According to r²SCAN, LaY3Pd4O10 [Pm] has an average bond length from La to its 8 closest atoms of 2.523 Å and an average bond length from Y to its 8 closest atoms of 2.443 Å.